Computed values

rev-vdW-DF2 run on (110)-oriented silicon with hydrogen surface termination outside the reaction site, band of the Si-H stretch of SiH bonded to three Si (3 modes per cell) at the reacting site before the step SiH2Cl* → SiH* + HCl(g) (at two bonded surface atoms (Si-SiH2Cl and Si-H)), 1.3 nm² per periodic cell finished: mean bond distance of the stretching bonds = 1.506 angstrom
rev-vdW-DF2 run on OH-terminated α-cristobalite SiO2(101) with 4.9 single Si-OH groups per nm², band of the C-C stretch of CH bonded to two C and Hf (mixed with the skeletal bend at HfH bonded to five C, N and O; the lower in wavenumber of 2 such; one mode per cell) at the reacting site after the step O-Hf(C5H5)(NMe2)2* → O-HfH(C5H5)(NMe2)* + MeN=CH2 (earlier: HfCp(NMe2)3 binds at O-H and loses NMe2 as HNMe2), 1.6 nm² per periodic cell (remark: the product may have lower forms) finished: mean bond distance of the stretching bonds = 1.422 angstrom